DFT results

When orthorhombic Pt₂Ga in Pnma is calculated with r2SCAN meta-GGA, the Re(ε) at 633 nm is -5.6 and the Im(ε) at 633 nm is 24.